Simulation summary

According to PET-OMAD-S (machine-learned potential), orthorhombic Pb7Te8Zn (Pmmm) (remark: doubtful: the cell is unstable against strain in DFT) has a polycrystalline shear modulus in the Voigt-Reuss-Hill approximation of 17.17 GPa, a Young's modulus E in the Hill approximation of 45.39 GPa, a polycrystalline Poisson's ratio ν (Hill average) of 0.321, an aggregate compressional wave velocity VP of 2.821 km s⁻¹, a transverse wave speed cT in a polycrystalline solid of 1.447 km s⁻¹ and an elastic Debye temperature θD of 151.8 K.

According to MACE-MPA-0 (machine-learned potential), orthorhombic Al2GaHf (Fmmm) has a mean atomic volume of 16.9 Å³ per atom.

According to hybrid DFT (HSE06), tetragonal Br4I2Rb2Te (I4/m) has a mean atomic volume of 40.7 Å³ per atom.

According to optB88-vdW, trigonal C4MoSi2V (P3m1) (at 4 GPa) has a DOS within ~0.2 eV of EF of 0.463 states/eV per atom.

According to PET-OMat-S (machine-learned potential), Ta5Co (P2/m) has a highest Γ-point phonon frequency of the simulation cell of 183.4 cm^-1.

At the PET-OMAD-S (machine-learned potential) level, tetragonal AlC2Ti (P4/mmm) (remark: without LO-TO splitting) shows a highest-frequency Γ mode without LO–TO splitting of 657 cm^-1.

At the DD-r²SCANH+SOC level, orthorhombic Al2BaSe2Te2 (Cccm) ([100] axis strained by +2%, remaining dimensions unchanged) shows a calculated minimum direct band gap of 3.937 eV.

According to WC, tetragonal AgAlSe2 (P4_2/m) has a ΔHf of -0.49 eV/atom.

At the DFT (PBEsol) level, trigonal MoN2Sc3Sn2 (P3m1) shows a DOS within ~0.2 eV of EF of 0.341 states/eV per atom, a polycrystalline shear modulus in the Voigt-Reuss-Hill approximation of 81.17 GPa, a Young's modulus E in the Hill approximation of 202.1 GPa, a second-order elastic constant C11 of 235.1 GPa, a second-order elastic constant C12 of 80.59 GPa and a second-order elastic constant C13 of 76.44 GPa.

According to hybrid DFT (HSE06), CeTaSbO (P4/nmm) has a net spin moment of 0.19 μB/atom.

According to DFT (PBEsol), tetragonal CsNa2RbSe2 (P4mm) (remark: without LO-TO splitting) has a highest-frequency Γ mode without LO–TO splitting of 194 cm^-1.

At the r²SCAN+D3(BJ)+SOC level, rhombohedral C5Mo2Si3 (R3m) (remark: doubtful: it includes the strain energy of another functional's geometry) shows a ΔHf of 0.12 eV/atom.